{"compound": "PtTe5", "space_group": "P2/m", "method": "r2SCAN+rVV10, harmonic", "lowest cell-doubling phonon frequency (r2SCAN, negative if imaginary) [cm-1]": 16, "highest q = 0 phonon frequency from the analytic part of the r2SCAN dynamical matrix [cm-1]": 162, "lowest Γ-point optical phonon frequency (r2SCAN, negative if imaginary) [cm-1]": 42, "avg. phonon freq. (DFT, r2SCAN) [cm-1]": 103, "zero-point vibrational energy (ZPVE) from the r2SCAN meta-GGA [meV atom⁻¹]": 19.2, "upper edge divided by lower edge of the lowest-frequency gap in the r2SCAN phonon spectrum (set to 1 without a gap)": 1}
{"compound": "BaSnSb2", "space_group": "I4/mcm", "method": "r2SCAN+rVV10, harmonic", "lowest cell-doubling phonon frequency (r2SCAN, negative if imaginary) [cm-1]": 28, "highest q = 0 phonon frequency from the analytic part of the r2SCAN dynamical matrix [cm-1]": 177, "lowest Γ-point optical phonon frequency (r2SCAN, negative if imaginary) [cm-1]": 34, "avg. phonon freq. (DFT, r2SCAN) [cm-1]": 98, "zero-point vibrational energy (ZPVE) from the r2SCAN meta-GGA [meV atom⁻¹]": 18.2, "upper edge divided by lower edge of the lowest-frequency gap in the r2SCAN phonon spectrum (set to 1 without a gap)": 1.14}
{"compound": "Ag2NaAsSe4", "space_group": "I-42m", "method": "r2SCAN+rVV10, harmonic", "lowest cell-doubling phonon frequency (r2SCAN, negative if imaginary) [cm-1]": -35, "highest q = 0 phonon frequency from the analytic part of the r2SCAN dynamical matrix [cm-1]": 276, "lowest Γ-point optical phonon frequency (r2SCAN, negative if imaginary) [cm-1]": -30, "phonon cutoff frequency from r2SCAN [cm-1]": 286, "softest unstable phonon frequency calculated with the r2SCAN functional (negative, or 0 if there is none) [cm-1]": -35}
{"compound": "NbTaSe", "space_group": "P4/nmm", "method": "r2SCAN+rVV10, harmonic", "lowest cell-doubling phonon frequency (r2SCAN, negative if imaginary) [cm-1]": 23, "highest q = 0 phonon frequency from the analytic part of the r2SCAN dynamical matrix [cm-1]": 225, "lowest Γ-point optical phonon frequency (r2SCAN, negative if imaginary) [cm-1]": 52, "avg. phonon freq. (DFT, r2SCAN) [cm-1]": 160, "zero-point vibrational energy (ZPVE) from the r2SCAN meta-GGA [meV atom⁻¹]": 29.8, "upper edge divided by lower edge of the lowest-frequency gap in the r2SCAN phonon spectrum (set to 1 without a gap)": 1}
{"compound": "Pd4SbAs", "space_group": "Cmc21", "method": "r2SCAN+rVV10, harmonic", "lowest cell-doubling phonon frequency (r2SCAN, negative if imaginary) [cm-1]": 22, "highest q = 0 phonon frequency from the analytic part of the r2SCAN dynamical matrix [cm-1]": 231, "lowest Γ-point optical phonon frequency (r2SCAN, negative if imaginary) [cm-1]": 54, "avg. phonon freq. (DFT, r2SCAN) [cm-1]": 129, "zero-point vibrational energy (ZPVE) from the r2SCAN meta-GGA [meV atom⁻¹]": 24.0, "upper edge divided by lower edge of the lowest-frequency gap in the r2SCAN phonon spectrum (set to 1 without a gap)": 1}
{"compound": "sulvanite-type NbCu3Te4", "method": "r2SCAN+rVV10, harmonic", "lowest cell-doubling phonon frequency (r2SCAN, negative if imaginary) [cm-1]": 38, "highest q = 0 phonon frequency from the analytic part of the r2SCAN dynamical matrix [cm-1]": 264, "lowest Γ-point optical phonon frequency (r2SCAN, negative if imaginary) [cm-1]": 65, "avg. phonon freq. (DFT, r2SCAN) [cm-1]": 139, "zero-point vibrational energy (ZPVE) from the r2SCAN meta-GGA [meV atom⁻¹]": 25.8, "upper edge divided by lower edge of the lowest-frequency gap in the r2SCAN phonon spectrum (set to 1 without a gap)": 1.06}
{"compound": "Bi3OTe3", "space_group": "P63/m", "method": "r2SCAN+rVV10, harmonic", "lowest cell-doubling phonon frequency (r2SCAN, negative if imaginary) [cm-1]": 9, "highest q = 0 phonon frequency from the analytic part of the r2SCAN dynamical matrix [cm-1]": 399, "lowest Γ-point optical phonon frequency (r2SCAN, negative if imaginary) [cm-1]": 3, "avg. phonon freq. (DFT, r2SCAN) [cm-1]": 113, "zero-point vibrational energy (ZPVE) from the r2SCAN meta-GGA [meV atom⁻¹]": 21.1, "upper edge divided by lower edge of the lowest-frequency gap in the r2SCAN phonon spectrum (set to 1 without a gap)": 1.12}
{"compound": "PtSrSi", "space_group": "P213", "method": "r2SCAN+rVV10, harmonic", "lowest cell-doubling phonon frequency (r2SCAN, negative if imaginary) [cm-1]": 49, "highest q = 0 phonon frequency from the analytic part of the r2SCAN dynamical matrix [cm-1]": 396, "lowest Γ-point optical phonon frequency (r2SCAN, negative if imaginary) [cm-1]": 62, "avg. phonon freq. (DFT, r2SCAN) [cm-1]": 177, "zero-point vibrational energy (ZPVE) from the r2SCAN meta-GGA [meV atom⁻¹]": 32.9, "top-to-bottom frequency ratio of the lowest-lying gap in the r2SCAN+vdW phonon spectrum (set to 1 in the absence of a gap)": 1.41}
{"compound": "Rb2TeSe4", "space_group": "C2/m", "method": "r2SCAN+rVV10, harmonic", "lowest cell-doubling phonon frequency (r2SCAN, negative if imaginary) [cm-1]": 29, "highest q = 0 phonon frequency from the analytic part of the r2SCAN dynamical matrix [cm-1]": 256, "lowest Γ-point optical phonon frequency (r2SCAN, negative if imaginary) [cm-1]": 41, "avg. phonon freq. (DFT, r2SCAN) [cm-1]": 104, "zero-point vibrational energy (ZPVE) from the r2SCAN meta-GGA [meV atom⁻¹]": 19.2, "upper edge divided by lower edge of the lowest-frequency gap in the r2SCAN phonon spectrum (set to 1 without a gap)": 1.54}